Crystal & Symmetry & Case & Method & Remark & Result \\
\hline
Cr$_2$MnO$_6$Zn & R3 & 300 K & r²SCAN+U & - & frequency at which the normalised accumulated lattice thermal conductivity reaches 50% 78 1/cm; frequency at which the normalised accumulated lattice thermal conductivity reaches 90% 225 1/cm \\
Lu15ScO24 & C2 & - & HSE & - & ε$_∞$ 3.65; refr. index 1.91; linear birefringence 0.002; reflectance R (hν < E$_g$) 0.098; α$_{el}$ 61.6 Å³ per formula unit \\
GeSbTi & P4/nmm & - & r²SCAN & - & F$_{vib}$(50 K) 32 meV per atom; F$_{vib}$(100 K) 28 meV per atom; F$_{vib}$(200 K) 11 meV per atom; F$_{vib}$(298 K) -17 meV per atom; F$_{vib}$(600 K) -147 meV per atom; F$_{vib}$(1000 K) -379 meV per atom \\
B$_2$InNbO$_6$ & Pmn2$_1$ & - & r²SCAN & - & index of refraction for a-polarized light 2.010; refractive index n$_b$ (E ∥ b) 1.995; refractive index for light polarized along the c axis 1.961 \\
BaFO$_3$P & P2$_1$/c & - & r²SCAN & - & ε$_∞$ 2.60; ε$_{ionic}$ 6.38; refr. index 1.61; linear birefringence 0.014; reflectance R (hν < E$_g$) 0.055; α$_{el}$ 7.49 Å³ per formula unit \\
MgCdSe2 & Cm & - & r²SCAN+rVV10 and r²SCAN & signs depend on the cell's orientation & piezoelectric charge coefficient d31 -2.2 pC/N; piezoelectric charge coefficient d32 5.1 pC/N; piezoelectric charge coefficient d33 -2.9 pC/N; piezoelectric charge coefficient d35 6.0 pC/N \\
AuBaPSr & F$\bar{4}$3m & - & HSE & - & ε$_∞$ 14.9; refr. index 3.86; linear birefringence 0.000; reflectance R (hν < E$_g$) 0.347; α$_{el}$ 22.0 Å³ per formula unit \\
CdHg$_2$MgTe$_4$ & I$\bar{4}$2m & - & r²SCAN+rVV10 & - & root-mean-square displacement of Mg along one axis at 0 K 0.064 angstrom; root-mean-square displacement of Hg along one axis at 0 K 0.049 angstrom; root-mean-square displacement of Cd along one axis at 0 K 0.050 angstrom; root-mean-square displacement of Te along one axis at 0 K 0.044 angstrom \\
BaCaMnSe$_3$ & Cmcm & - & r²SCAN+rVV10 and HSE06 & - & strongest infrared line wavenumber 176 1/cm; highest infrared intensity among the vibrational modes 315 km/mol; total infrared absorption intensity 1182 km/mol; highest polar longitudinal optical phonon frequency 265 1/cm \\
Sr4CoNbO8 & Cmmm & at 600 K & r²SCAN+U & - & cubic anharmonic force as a percentage of the harmonic force at classical thermal displacements 20; percentage contribution of four-phonon processes to the scattering of heat-carrying phonons 15; tunnelling contribution as a percentage of thermal conductivity 16 \\
BeHg$_4$Se$_5$ & I$\bar{4}$ & - & r²SCAN+rVV10 & - & wavenumber shift per unit pressure of the highest-lying mode 15.8 cm-1/GPa; Gruneisen parameter of the highest phonon mode 2.02; smallest Gruneisen parameter of phonon modes at 50 cm-1 and above 0.5; incompressibility 58 GPa \\
Cu$_2$O$_2$SeTeY$_2$ & P4mm & - & r²SCAN & without LO-TO splitting & top zone-centre optical mode 509 1/cm \\
CuF$_6$Mg$_2$ & P4$_2$/mnm & - & r²SCAN & - & net magnetic moment μ 0.00 μB per atom \\
Bi$_2$BrO$_4$Y & P4/mmm & - & r²SCAN & - & mean force-constant self-term for Y 186 N/m; mean force-constant self-term for Bi 216 N/m; mean force-constant self-term for O 155 N/m; mean force-constant self-term for Br 36 N/m \\
Al$_8$Cr$_4$La & I4/mmm & - & GGA-PBEsol & - & electrical resistivity at 300 K 87.0 μΩ cm \\
Hf2S & P63/mmc & - & PBEsol + spin-orbit coupling & - & TCR at room temperature 0.36 % per K; electrical resistivity at 77 K 7.5 μΩ cm; 300 K resistivity of a 8 nm line along the most conductive of the three axes 61 μΩ cm; current-weighted MFP at room temperature 5.3 nm; Drude relaxation time at room temperature 12 fs; electronic part of the thermal conductivity at room temperature derived from the electrical resistivity via the W–F law 16 W/m-K \\